1. freestanding (1̄11)-oriented monoclinic ZrO₂ (P21/c) thin film with a thickness of 5 cation layers, HCl uptake: 3 per 44 Å² per face: r2SCAN on r2SCAN+rVV10 geometries (remark: not checked against measurements; sensitive to the arrangement of H) absolute vacuum-level difference between the two surfaces 0.00 eV
2. slab model of the tetragonal HfO₂ (101) surface (P42/nmc, free-standing, 5 cation layers), indices for (a, b, c) = (3.6, 3.6, 5.2) Å, 4 HF(ads) per 45 Å² on each side: r2SCAN on r2SCAN+rVV10 geometries (remark: not checked against measurements; it may have no barrier to the lower form; sensitive to the arrangement of H; only metastable) absolute vacuum-level difference between the two surfaces 0.06 eV
3. anatase TiO₂ (001) (bulk I41/amd, free-standing slab, 6 cation layers), 2×2 slab model with a 57 Å² cross section, 6 HF added to each of its two faces: r2SCAN+rVV10 (remark: not checked against measurements; some molecules are loosely bound and turn easily; sensitive to the arrangement of H) absolute vacuum-level difference between the two surfaces 0.00 eV, ionization energy shift with respect to the bare film (referenced to the bulk band edge, average of both faces) 0.65 eV
4. freestanding (1̄01)-oriented monoclinic Hf₀.₅Zr₀.₅O₂ (P21/c) thin film with a thickness of 8 cation layers, cations ordered in alternating Hf and Zr planes, 3 H₂O per surface, in-plane cell area 35 Å²: r2SCAN on r2SCAN+rVV10 geometries (remark: not checked against measurements; sensitive to the arrangement of H) absolute vacuum-level difference between the two surfaces 0.00 eV
5. a free-standing (100) film of 6 cation layers cut from θ (C2/m) Al2O3, indexed on a 11.8 × 2.9 × 5.6 Å cell, 2×1 cell, with 5 H2O taken up on each face per 33 Å² cell: r2SCAN on r2SCAN+rVV10 geometries (remark: not checked against measurements; some molecules are loosely bound and turn easily; sensitive to the arrangement of H) absolute vacuum-level difference between the two surfaces 0.03 eV
6. unsupported slab model of β-Ga₂O₃(010) built from 10 cation layers of the C2/m crystal, indices for (a, b, c) = (12.2, 3.0, 5.8) Å, 3 HCl(ads) per 69 Å² on each side: PBEsol on r2SCAN+rVV10 geometries (remark: not checked against measurements; sensitive to the arrangement of H) absolute vacuum-level difference between the two surfaces 0.36 eV
7. unsupported w-ZnO(112̄0) film (P6_3mc, 10 cation layers), HF uptake: 1 per 29 Å² per face: r2SCAN+rVV10 (remark: not checked against measurements; sensitive to the arrangement of H) absolute vacuum-level difference between the two surfaces 0.01 eV, ionization energy shift with respect to the bare film (referenced to the bulk band edge, average of both faces) 0.87 eV
8. (210) slab in vacuum with 16 cation layers cleaved from bulk rock-salt MgO (space group Fm-3m), 2×1 slab model with a 39 Å² cross section, 2 H₂O added to each of its two faces: r2SCAN+rVV10 (remark: not checked against measurements; sensitive to the arrangement of H) absolute vacuum-level difference between the two surfaces 0.01 eV, ionization energy shift with respect to the bare film (referenced to the bulk band edge, average of both faces) -0.52 eV